r²SCAN+D3(BJ) gives C4H4I2ZnN2 in No. 74 (at 6 GPa) a directionally averaged hole effective mass (harmonic mean) of 0.446 m₀.
SevenNet-l3i5 (machine-learned potential) gives Sb5Ga2P6As in No. 160 an E_f of 0.01 eV per atom.
OFR2 predicts that tetragonal SrCuO2 (at 2 GPa) has a V/N of 12.8 Å3/atom.
r²SCAN gives Cu2CdSiS2Te2 in No. 5 an onset energy of strong light absorption (abs. coeff. 10/μm) of 2.174 eV, a 589 nm reflectivity of 31.28 %, a refractive index at a wavelength of 589 nm of 3.489, an extinction coefficient κ (λ = 589 nm) of 0.395, a refractive index at a wavelength of 193 nm of 1.961 and an extinction coefficient κ (λ = 193 nm) of 1.960.
SevenNet-0 (machine-learned potential) gives Co7Al in No. 225 a V/N of 10.8 Å3/atom.
PET-OMAD-S (machine-learned potential) gives Hf3Ge2 in P4/mbm a V/N of 18.4 Å3/atom.
r²SCAN predicts that LaSc2Si4 in No. 71 (ε_biax = -0.5% in the (001) plane) has a longest Sc bond length in the first coordination shell of 2.876 angstrom and a strain perpendicular to the (001) plane of 0.225 %.
Stillinger-Weber (force field) predicts that CdZn4Se4Te in R3m (remark: without LO-TO splitting) has a highest optical phonon frequency at Γ of 326 cm-1.